* silicon (100) (clean p(2×2) buckled-dimer starting surface, added fluorine coverage 13.5 nm⁻²), one impact of a neutral 25 eV H atom, normally incident, aim offset 0.1 Å from the highest Si atom, line passing F (0.8 Å above the top) at 1.30 Å and F (0.6 Å above the top) at 1.50 Å, slab 0 K, at peak projectile force: r2SCAN molecular dynamics (remark: the pseudopotentials make the closest collision's repulsion too low; one trajectory, not a mean) distance between the projectile and the nearest Si atom 0.70 Å, depth of the projectile relative to the highest host atom (positive below, negative above) -0.69 Å, kinetic energy (KE) of the impinging particle 0.12 eV
* bare α-quartz SiO₂(0001), closed by siloxane bridges, one impact of a neutral 25 eV H atom, incident along the normal, aimed at a point 0.1 Å from the highest Si atom, on a line that passes 1.57 Å from O at the top and 1.51 Å from O 0.1 Å below the top, slab at 0 K, at the moment of the greatest force on the projectile: r2SCAN molecular dynamics (remark: the pseudopotentials make the closest collision's repulsion too low; one trajectory, not a mean) distance between the projectile and the nearest Si atom 0.71 Å, depth of the projectile relative to the highest host atom (positive below, negative above) -0.06 Å, kinetic energy (KE) of the impinging particle 0.56 eV